Simulation summary

r²SCAN predicts that a Ga atom (bonded to 5 O; to 4 O without the defect; 3.21 Å from the defect) at an O vacancy holding one H (charge -1; as H on metal; the missing O was bonded to 1 In, 1 Ga and 1 Zn; nearest metals In at 1.5 Å, Ga at 1.6 Å, Ga at 2.6 Å, Ga at 3.5 Å and Ga at 3.6 Å) in amorphous form of InGaZnO4 (remark: such values missed their lab check; a learned potential made the glass; the structure isn't a minimum in HSE06; metals trap two of the electrons, and in HSE06 such forms are almost never as stable as charge +1) has a ⁷¹Ga quadrupole coupling constant (C_Q) of 12.7 MHz and an electric-field-gradient (EFG) asymmetry η of 0.42.